DFT results

## hcp La (space group P63/mmc), (10-10) surface, 9.5 Å film
DFT-LDA results
vacuum work function: 3.3 eV
experimental value: La (α, hexagonal, P63/mmc): work function = 3.5 eV

## SnZrSe₃S, two-dimensional crystal
GGA-PBE results
vacuum work function: 5.8 eV

## Ta₂HfO₆ (space group I4/mmm, no. 139), (1 0 0) surface, 7.1 Å film
GGA-PBEsol results
vacuum work function: 3.0 eV

## Li2GaPTe, (110) film, about 10 Å thick (on the ordered crystal's own axes), with Cu for the outermost Li
GGA-PBEsol results
vacuum work function: 4.9 eV

## SnTiSe₄ (space group P2/m, no. 10), two-dimensional crystal, 4 layers
PBE+D3(BJ) results
vacuum work function: 5.7 eV

## In₄AuCo (space group R3̄m, no. 166), (112̄0) surface, 4.5 Å film
GGA-PBE results
vacuum work function: 4.0 eV

## ZrSiS (space group P4/nmm), (100) surface, 3.5 Å film
GGA-PBEsol results
vacuum work function: 4.7 eV

## GeNiSi, (110)-oriented slab, about 8 Å thick, with Fe for the outermost Si
GGA-PBEsol results
vacuum work function: 4.6 eV

## MoVN₂ (space group P3̄m1, no. 164), (101̄0) surface, 4.8 Å film
GGA-PBEsol results
vacuum work function: 4.7 eV

## Cd₂LaCa, (110)-oriented slab, about 11 Å thick, with Sc for the outermost Ca
GGA-PBEsol results
vacuum work function: 3.4 eV

## C54 TiSi2 (space group Fddd), (001) surface, 6.4 Å film
GGA-PBE results
vacuum work function: 3.8 eV
experimental value: TiSi2 (Fddd): work function = 4 eV (approximate mid-value of reported values)

## NiCoSi₄ (space group P4/mmm, no. 123), (1 0 1) surface, 6.2 Å film
GGA-PBEsol results
vacuum work function: 5.1 eV